| formula | space group | system | functional | remark | result | expt. |
|---|---|---|---|---|---|---|
| MgAs<sub>4</sub> | P4<sub>1</sub>2<sub>1</sub>2 | - | DFT-r2SCAN | - | heat of formation -0.30 eV atom⁻¹ | formation enthalpy -126 kJ/mol, or -0.261 eV/atom (298 K) |
| TlAsSe2 | P2_1 | - | DFT-r2SCAN | - | heat of formation -0.29 eV atom⁻¹ | - |
| Al<sub>2</sub>Er | Fd-3m | - | DFT-r2SCAN | - | heat of formation -0.58 eV atom⁻¹ | - |
| BeCo2O4 | P63mc | - | DFT-r2SCAN | - | heat of formation -1.79 eV atom⁻¹ | - |
| CdTe with P impurities at 10^16.8 cm⁻³, grown at 485 °C under conditions corresponding to 0.42 on a scale from anion-poor (0) to anion-rich (1) | - | - | HSE (33% exact exchange) defect energies in mass action | - | log10 hole carrier concentration (cm-3) 16.77; log10 of the solubility limit in cm⁻³ 16.49; supersaturation in energy terms 0.0929 eV | - |
| CuH | P63mc | (10-10) surface | r2SCAN+rVV10 | - | surface energy σ 0.77 J/m² | - |
| Al<sub>3</sub>CuTe<sub>5</sub> | P1 | - | DFT-r2SCAN | - | average volume per atom 30.1 A^3/atom | - |
| LuSc4N5 | R-3m | - | DFT-r2SCAN | - | magnetization M 0.00 μ_B/atom | - |
| B2 RuSi(110) slab | - | - | r2SCAN+rVV10 | - | surface energy σ 2.00 J/m² | - |
| K2Zr11NbTe8 | Cmmm | - | DFT-r2SCAN | - | average volume per atom 28.7 A^3/atom | - |
| GaAu<sub>2</sub>Sc(110) slab | Fm-3m | - | r2SCAN+rVV10 | - | electron work function 4.25 eV | - |
| Ge in −4% strained Si(001) in the presence of Bi (Δμ = −0.48 eV) | - | - | Our DFT code (r2SCAN) | - | clearing potential Δμ<sub>clear</sub> -0.843 eV; average of the surface stress -1.72 N/m; distance in Δμ to the closest phase boundary 0.082 eV; seg. energy -0.101 eV | - |
| NbInMg<sub>2</sub>O<sub>6</sub> | R3 | - | r2SCAN+rVV10 | - | magnetization M 0.00 μ_B/atom | - |
| K2H2TeO5 | P-1 | - | DD-r2SCANH with spin-orbit coupling | - | energy by which the lowest direct gap exceeds the band gap with the DD-r2SCANH functional 0.12 eV | - |
| CN on the Si face of 3C-SiC(111) at −2.3% strain | - | - | DFT-PBEsol | - | E<sub>graft</sub> 0.397 eV per site | - |
| CuThAsO | P4/nmm | - | HSE06+D3 | - | crystallographic density D<sub>x</sub> 10.12 g/cc; energy above the convex hull of competing phases -83 meV/atom | - |
| PtMg<sub>2</sub>F<sub>2</sub> | P-3m1 | - | DFT-r2SCAN | - | crystallographic density D<sub>x</sub> 6.88 g/cc; energy above the convex hull of competing phases 326 meV/atom; energy of cohesion 4.51 eV atom⁻¹; N(E<sub>F</sub>) 0.17 per eV per atom | - |
| Hg<sub>3</sub>PbNa<sub>2</sub>Cl<sub>12</sub> | C2/m | - | DFT-r2SCAN | - | magnetization M 0.00 μ_B/atom | - |
| BiPtSb | P2<sub>1</sub>3 | - | r2SCAN+rVV10 | - | crystallographic density D<sub>x</sub> 12.11 g/cc; energy above the convex hull of competing phases 10 meV/atom; energy of cohesion 4.21 eV atom⁻¹; N(E<sub>F</sub>) 0.17 per eV per atom | - |
| Al<sub>9</sub>Ni<sub>4</sub>Ca<sub>2</sub>Si<sub>5</sub> | P-3m1 | - | DFT-r2SCAN | - | heat of formation -0.46 eV atom⁻¹ | - |
| AuPt<sub>9</sub> | C2/m | - | r2SCAN+rVV10 | - | average volume per atom 15.3 A^3/atom | - |
| KAg2TaS4 | I-42m | - | r2SCAN+rVV10 | - | magnetization M 0.00 μ_B/atom | - |
| In<sub>3</sub>Rh<sub>3</sub>Ge<sub>4</sub>(111) slab | Im-3m | - | RPBE | on (111), nearest to Rh | final-state energy E<sub>FS</sub> for CH<sub>4</sub> dissociation (adjacent fragments, RPBE) 1.46 eV | - |
| CoCl2 | P-3m1 | - | r2SCAN+rVV10 | - | magnetization M 0.00 μ_B/atom | - |
| HO–Si(NH)(O)–CH2–Si–H dimers at +0.5% strain | - | - | Quantum ESPRESSO (PBE, equivalent core) | - | O 1s binding energy shift 0.66 eV; left-atom Si 2p BE shift 2.90 eV | - |
| Ni5Al4Si6H | P1 | no spin | DFT-r2SCAN | - | average volume per atom 12.8 A^3/atom | - |
| Ni<sub>2</sub>ZrY<sub>2</sub> | R-3 | - | DFT-r2SCAN | - | magnetization M 0.00 μ_B/atom | - |
| CsC<sub>6</sub> | P6<sub>3</sub>/mmc | - | r2SCAN+rVV10 | - | magnetization M 0.00 μ_B/atom | - |
| LaRh3B2 | P6/mmm | (10-11) surface | RPBE | - | DFT-RPBE adsorption energy E<sub>ad</sub> of molecularly adsorbed N<sub>2</sub> -0.53 eV | - |
| Zn<sub>2</sub>Ge<sub>3</sub>O<sub>8</sub> | R-3m | - | a learned potential, which relaxed it where DFT didn't | - | MLFF-relaxed volume 10.44 A^3/atom; formation energy of the structure optimised solely with a machine-learnt potential -1.873 eV atom⁻¹; energy above hull (E<sub>hull</sub>) from relaxation with only a machine learning interatomic potential 95 meV/atom | - |
| NaH | P6<sub>3</sub>/mmc | - | DFT-r2SCAN | - | heat of formation -0.25 eV atom⁻¹ | NaH (rock-salt, Fm-3m): formation enthalpy -13.7 kcal/mol (298 K) |
| MnBa<sub>2</sub>O<sub>3</sub> | C2/c | neutral V<sub>O</sub>, O-rich chemical potentials | r2SCAN+U | - | formation energy E<sub>f</sub> 5.21 eV | - |